{"compound": "Ag₂PbGeSe₄", "space_group": "I-4", "method": "RPBE", "ΔE_f [eV per atom]": -0.25}
{"compound": "SnZnO2", "space_group": "P3m1", "method": "PBEsol", "ΔE_f [eV per atom]": -1.17}
{"compound": "Ge2SiC", "space_group": "R3m", "method": "r2SCAN", "remark": "doubtful: it includes the strain energy of another functional's geometry", "ΔE_f [eV per atom]": 0.43}
{"compound": "zinc osmium arsenide ZnOsAs₂", "space_group": "R3m", "method": "MACE-MPA-0 (machine-learned potential)", "ΔE_f [eV per atom]": 0.25}
{"compound": "scandium gallium aluminum nitride Sc₃GaAlN₅", "space_group": "Cm", "method": "MACE-MPA-0 (machine-learned potential)", "ΔE_f [eV per atom]": -1.37}
{"compound": "SnCd₃Se₃Te", "space_group": "Pmmm", "method": "PET-OMat-S (machine-learned potential)", "remark": "doubtful: it includes the strain energy of another functional's geometry", "ΔE_f [eV per atom]": -0.39}
{"compound": "VPtTe4", "space_group": "C2/m", "method": "vdW-DF2", "remark": "doubtful: it includes the strain energy of another functional's geometry", "ΔE_f [eV per atom]": -0.05}
{"compound": "ZrSiN₂O", "space_group": "P2₁", "method": "r2SCAN", "ΔE_f [eV per atom]": -1.95}
{"compound": "ordered PbS₀.₂Se₀.₈", "space_group": "I4/mmm", "method": "PBEsol", "ΔE_f [eV per atom]": -0.54}
{"compound": "barium zirconium titanium oxide Ba₂ZrTiO₆", "space_group": "P4/mmm", "method": "RPBE", "ΔE_f [eV per atom]": -3.15}
{"compound": "SnSi₅Ge₆", "space_group": "Pmm2", "method": "SevenNet-0 (machine-learned potential)", "ΔE_f [eV per atom]": 0.01}
{"compound": "Ge₃N₄", "space_group": "I-43d", "method": "vdW-DF-cx", "remark": "doubtful: it includes the strain energy of another functional's geometry", "ΔE_f [eV per atom]": -0.18, "measured": "Ge3N4 (phase not stated): formation enthalpy = -61.9 kJ/mol, or -0.0917 eV/atom (298 K)"}